HISS run on C dangling bond (backed by three Si) near the interface of nitrided SiO2 on 4H-SiC(11-20), Δz = 0.8 Å into 4H-SiC from interface 1 (remark: one site in one model; shallow levels aren't counted) finished: lowest-formation-energy charge state with the Fermi level at the valence band edge of 4H-SiC = 0.00 e, stable charge q for a Fermi energy at the 4H-SiC conduction-band edge = -1 e